Computed values

CSn (Imm2) by PET-MAD-S 1.6 (machine-learned potential) => lowest optical phonon at the zone centre (negative if imaginary) 116.9 cm⁻¹